Computed values

When an O atom (bonded to 1 In and 2 Ga at 1.83 to 2.19 Å) in low-density amorphous structure of InGaZnO4 at 5.53 grams per cubic centimetre (defect-free, quenched sample 3) is calculated with r2SCAN with semicore states (remark: such values missed their lab check; a learned potential made the glass), the C_Q (e²qQ/h) of ¹⁷O is 4.92 MHz.